Computed values

When AsGa<sub>6</sub>P<sub>3</sub>Sb<sub>2</sub> in C2 is calculated with PBE, the volume is 24.1 Å³/atom. When As<sub>2</sub>Cu<sub>3</sub>Pd in P-4m2 is calculated with LDA, the mean density of states in a window of roughly ±0.2 eV centred on E<sub>F</sub> is 0.343 states/eV per atom. We ran PBE on a substitutional Co impurity at the Fe site in L12 Fe<sub>3</sub>Pt (16.7% Co) and found that its lattice constant a is 3.720 Å, its average bond length at the dopant site (12 nearest neighbors) is 2.630 Å and its atomic volume change ΔΩ/Ω<sub>0</sub> is -0.993 %. When a substitutional Ag impurity at the Pd site in Al<sub>8</sub>Pd<sub>4</sub>Th in C2/m (1 in 8) is calculated with optB88-vdW, the mean density of states in a window of roughly ±0.4 eV centred on E<sub>F</sub> is 0.333 states/eV per atom. When ordered Ga<sub>0.75</sub>Al<sub>0.25</sub>As<sub>0.5</sub>Sb<sub>0.5</sub>(11-20) in P3m1 (10.5 Å film) is calculated with PBE+D3, the E<sub>vac</sub> − E<sub>CBM</sub> is 3.77 eV. We ran PBEsol on a neutral Ti monovacancy (3-fold site) in C<sub>5</sub>Ti<sub>8</sub> in R-3m (26-atom cell) and found that its average outward relaxation of the first-neighbor shell around the defect is 0.067 Å and its largest host-atom relaxation distance is 0.069 Å. We ran PET-OMat-S (machine-learned potential) on Ta3Nb3PN5 in C2 and found that its polycrystalline shear wave velocity is 3.958 km s⁻¹ and its elastic-constant Debye temperature T<sub>D</sub> is 573.1 K. When Ge<sub>2</sub>O<sub>6</sub>Sn in C2/c is calculated with r²SCAN, the harmonic mean of the directional hole effective masses is 2.858 m₀.